Computed values

At the r2SCAN+rVV10 level, a C atom (bonded to 3 H and C; one of 2 alike) of intact adsorbed acetylacetone (enol) on bare Al(111) (coverage 0.91 per nm²) shows a smallest bonded C–H distance of 1.09 angstrom, a length of the longest carbon–hydrogen bond of 1.10 angstrom, an internuclear distance of the carbon-carbon bond of 1.49 angstrom and a height h above the top non-H atom of the adsorbate-free slab of 3.7 angstrom. At the r2SCAN+rVV10 level, a C atom (in C9H17HfN2O3; bonded to 3 H and N; one of 4 alike) of the adsorbed product of the step O-Hf(C5H5)(NMe2)2* + O3 → O-Hf(NMe2)2(C5H5O3)* (earlier: HfCp(NMe2)3 binds at O-H and loses NMe2 as HNMe2) on (101)-oriented α-cristobalite SiO₂ with a single-silanol surface concentration of 4.9 × 10¹⁴ cm⁻² (adsorption density 0.61 nm⁻²) (remark: the product may have lower forms) shows a smallest bonded C–H distance of 1.09 angstrom, a length of the longest carbon–hydrogen bond of 1.10 angstrom, a carbon–nitrogen bond length of 1.46 angstrom and a height h above the top non-H atom of the adsorbate-free slab of 1.6 angstrom. At the r2SCAN+rVV10 level, a C atom (in C10H31N5Ta; bonded to 3 H and N; one of 10 alike) of reacted Ta(NMe2)5 (turned into C10H31N5Ta (with H from the slab, on Ga and O)) on amorphous InGaZnO₄ surface at a coverage of 6.9 OH per nm² (adsorption density 0.86 nm⁻²) (remark: one small patch, and a learned potential made the glass; the surface is metastable, as it has a lower form; other products may be lower) shows a smallest bonded C–H distance of 1.08 angstrom, a length of the longest carbon–hydrogen bond of 1.10 angstrom, a carbon–nitrogen bond length of 1.47 angstrom and a height h above the top non-H atom of the adsorbate-free slab of 2.5 angstrom. At the r2SCAN+rVV10 level, a C atom (bonded to 3 H and N; one of 4 alike) of intact adsorbed Hf(NEtMe)4 on clean (1̄11)-oriented monoclinic HfO₂ surface (adsorption density 0.76 nm⁻²) shows a smallest bonded C–H distance of 1.09 angstrom, a length of the longest carbon–hydrogen bond of 1.10 angstrom, a carbon–nitrogen bond length of 1.47 angstrom and a height h above the top non-H atom of the adsorbate-free slab of 1.7 angstrom. According to r2SCAN+rVV10, a C atom (bonded to 2 H, C and Al; C-C 1.52 Å, C-Al 2.03 Å) of intact adsorbed AlEt3 on bare Si(100) in the p(2×2) buckled-dimer reconstruction (adsorption density 0.85 nm⁻²) (remark: at best metastable, as a reacted form is lower) has a smallest bonded C–H distance of 1.10 angstrom, a length of the longest carbon–hydrogen bond of 1.13 angstrom and a height h above the top non-H atom of the adsorbate-free slab of 2.0 angstrom. According to r2SCAN+rVV10, a C atom (in C6H13S; bonded to 2 H and 2 C; C-C 1.52 Å; one of 3 alike) of reacted HexSH (split into C6H13S (on W) and H (on W)) on bare W(110) surface (adsorption density 0.88 nm⁻²) (remark: other products may be lower) has a smallest bonded C–H distance of 1.10 angstrom, a length of the longest carbon–hydrogen bond of 1.11 angstrom and a height h above the top non-H atom of the adsorbate-free slab of 3.5 angstrom. According to r2SCAN+rVV10, a C atom (bonded to 3 H and Si; C-Si 1.89 Å) of intact adsorbed SiMe3(NHSiMe3) on bare Rh(111) surface (adsorption density 1.01 nm⁻²) (remark: at best metastable, as a reacted form is lower) has a smallest bonded C–H distance of 1.09 angstrom, a length of the longest carbon–hydrogen bond of 1.13 angstrom and a height h above the top non-H atom of the adsorbate-free slab of 2.7 angstrom. At the r2SCAN+rVV10 level, a C atom (in C6H18HfN3; bonded to 3 H and N; one of 2 alike) of the adsorbed product of the step N-Hf(NEtMe)3* + NH3 → N-Hf(NH2)(NEtMe)2* + HNEtMe (earlier: Hf(NEtMe)4 binds at N-H and loses NEtMe as HNEtMe) on β-Si3N4(0001) with 6.0 NH2 and 6.0 NH per nm² (coverage 0.67 per nm²) (remark: the product may have lower forms) shows a smallest bonded C–H distance of 1.09 angstrom, a length of the longest carbon–hydrogen bond of 1.10 angstrom, a carbon–nitrogen bond length of 1.45 angstrom and a height h above the top non-H atom of the adsorbate-free slab of 4.4 angstrom. At the r2SCAN+rVV10 level, a C atom (in C6H17N2OZr; bonded to 3 H and N; one of 2 alike) of the adsorbed product of the step O-Zr(NEtMe)3* + H2O → O-Zr(NEtMe)2(OH)* + HNEtMe (earlier: Zr(NEtMe)4 binds at O-H and loses NEtMe as HNEtMe) on ZrO₂(1̄11) (monoclinic, hydroxylated, bridging OH at 4.5 nm⁻²) (adsorption density 0.75 nm⁻²) (remark: the product may have lower forms) shows a smallest bonded C–H distance of 1.09 angstrom, a length of the longest carbon–hydrogen bond of 1.10 angstrom, a carbon–nitrogen bond length of 1.48 angstrom and a height h above the top non-H atom of the adsorbate-free slab of 1.6 angstrom. At the r2SCAN+rVV10 level, a C atom (in CH3; bonded to 3 H, and to 3 Mo of the surface) of the adsorbed product of the step OMe* → O* + CH3* (earlier: OMe is adsorbed alone) on bare Mo(110) surface (adsorption density 0.89 nm⁻²) (remark: the product may have lower forms) shows a smallest bonded C–H distance of 1.10 angstrom, a length of the longest carbon–hydrogen bond of 1.12 angstrom, a smallest r(C–Mo) to a substrate atom of 2.30 angstrom, a max. C-Mo bond length (adsorbate-substrate) of 2.45 angstrom and a height h above the top non-H atom of the adsorbate-free slab of 1.8 angstrom. According to r2SCAN+rVV10, a C atom (bonded to 3 H and Al; one of 2 alike) of intact adsorbed AlMe2Cl on bare CoSi2(111), ending in a Si-Co-Si trilayer (coverage 0.91 per nm²) (remark: at best metastable, as a reacted form is lower) has a smallest bonded C–H distance of 1.09 angstrom, a length of the longest carbon–hydrogen bond of 1.10 angstrom, a carbon–aluminum bond length of 1.98 angstrom and a height h above the top non-H atom of the adsorbate-free slab of 3.0 angstrom. At the r2SCAN+rVV10 level, a C atom (bonded to 3 H and Si; C-Si 1.91 Å) of intact adsorbed SiMe3(NHSiMe3) on Ir(111), with a quarter layer of O in fcc hollows (2×2) (coverage 0.98 per nm²) shows a smallest bonded C–H distance of 1.09 angstrom, a length of the longest carbon–hydrogen bond of 1.13 angstrom and a height h above the top non-H atom of the adsorbate-free slab of 1.5 angstrom. According to r2SCAN+rVV10, a C atom (in C2H6N; bonded to 3 H and N; one of 4 alike) of the adsorbed product of the step Hf(NMe2)3* → Hf(NMe2)2* + NMe2* (earlier: Hf(NMe2)4 dissociates at its bond to NMe2) on bare wurtzite ZnO(101̄0) surface (adsorption density 0.75 nm⁻²) (remark: the product may have lower forms) has a smallest bonded C–H distance of 1.09 angstrom, a length of the longest carbon–hydrogen bond of 1.11 angstrom, a carbon–nitrogen bond length of 1.46 angstrom and a height h above the top non-H atom of the adsorbate-free slab of 2.1 angstrom. According to r2SCAN+rVV10, a C atom (bonded to 3 H and Ga; one of 3 alike) of intact adsorbed GaMe3 on hydroxyl-terminated α-Al₂O₃(0001) at a bridging OH coverage of 15.3 nm⁻² (adsorption density 0.73 nm⁻²) has a smallest bonded C–H distance of 1.09 angstrom, a length of the longest carbon–hydrogen bond of 1.10 angstrom, a carbon–gallium bond length of 2.00 angstrom and a height h above the top non-H atom of the adsorbate-free slab of 2.8 angstrom. At the r2SCAN+rVV10 level, a C atom (bonded to 3 H and N; C-N 1.45 Å) of gaseous N,N'-dimethyl-2,4-pentanediimine (enamine) (Hnacnac) (isolated molecule) shows a smallest bonded C–H distance of 1.09 angstrom and a length of the longest carbon–hydrogen bond of 1.10 angstrom. At the r2SCAN+rVV10 level, a C atom (bonded to 2 H, N and C) of gaseous 2-dimethylaminoethanol (Hdmae) (isolated-molecule calculation) shows a smallest bonded C–H distance of 1.09 angstrom, a length of the longest carbon–hydrogen bond of 1.11 angstrom, a carbon–nitrogen bond length of 1.46 angstrom and an internuclear distance of the carbon-carbon bond of 1.52 angstrom.